Simulation summary

r²SCAN predicts that orthorhombic Zn3La2Ge (space group Pmm2) has a net magnetization of 0.2 μB per atom.

r²SCAN predicts that tetragonal Sn2Co4YGe4 (space group I-42m) has an optical absorption per unit volume of a small spherical particle in water between 400 and 700 nm of 9.7 μm²/μm³ and an optical absorption per unit volume of a small spherical particle in water between 700 and 1350 nm of 3.0 μm²/μm³.